Calculated properties

[r²SCAN] CO5Sc5 (space group C2/m): interband contribution to ε2 at 3 eV = 3.3, interband contribution to ε2 at 5 eV = 2.8
[r²SCAN] IrNb6Rh5 (space group Immm): interband contribution to ε2 at 3 eV = 21, interband contribution to ε2 at 5 eV = 15
[r²SCAN] AsNiZr (space group P6_3/mmc): interband contribution to ε2 at 0.5 eV = 23, interband contribution to ε2 at 0.75 eV = 13, interband contribution to ε2 at 1 eV = 16, interband contribution to ε2 at 1.25 eV = 22, interband contribution to ε2 at 1.5 eV = 18, interband contribution to ε2 at 2 eV = 16
[r²SCAN] AsGaPd2Sr (space group P4/nmm): interband contribution to ε2 at 3 eV = 5.7, interband contribution to ε2 at 5 eV = 5.4
[r²SCAN] Np2Be4AlSi3 (space group P-4m2): interband contribution to ε2 at 0.5 eV = 48, interband contribution to ε2 at 0.75 eV = 38, interband contribution to ε2 at 1 eV = 29, interband contribution to ε2 at 1.25 eV = 26, interband contribution to ε2 at 1.5 eV = 23, interband contribution to ε2 at 2 eV = 18
[r²SCAN] AgMgSrZn (space group R3m): interband contribution to ε2 at 0.5 eV = 71, interband contribution to ε2 at 0.75 eV = 23, interband contribution to ε2 at 1 eV = 13, interband contribution to ε2 at 1.25 eV = 11, interband contribution to ε2 at 1.5 eV = 11, interband contribution to ε2 at 2 eV = 6.9
[r²SCAN] BaAuZn (space group Immm): interband contribution to ε2 at 0.5 eV = 50, interband contribution to ε2 at 0.75 eV = 32, interband contribution to ε2 at 1 eV = 29, interband contribution to ε2 at 1.25 eV = 21, interband contribution to ε2 at 1.5 eV = 18, interband contribution to ε2 at 2 eV = 10
[r²SCAN] Ba5Sn4 (space group C2/m): interband contribution to ε2 at 3 eV = 11, interband contribution to ε2 at 5 eV = 5.5
[r²SCAN] Al2SnTi5 (space group I4/mmm): interband contribution to ε2 at 0.5 eV = 66, interband contribution to ε2 at 0.75 eV = 56, interband contribution to ε2 at 1 eV = 42, interband contribution to ε2 at 1.25 eV = 33, interband contribution to ε2 at 1.5 eV = 29, interband contribution to ε2 at 2 eV = 17
[r²SCAN] Au3Ca3Ga2 (space group Cmcm): interband contribution to ε2 at 0.5 eV = 80, interband contribution to ε2 at 0.75 eV = 50, interband contribution to ε2 at 1 eV = 40, interband contribution to ε2 at 1.25 eV = 28, interband contribution to ε2 at 1.5 eV = 25, interband contribution to ε2 at 2 eV = 15
[r²SCAN] InPd2Zn (space group Fm-3m): interband contribution to ε2 at 3 eV = 5.8, interband contribution to ε2 at 5 eV = 6.8
[r²SCAN] AlNi (space group P2_13): interband contribution to ε2 at 3 eV = 14, interband contribution to ε2 at 5 eV = 10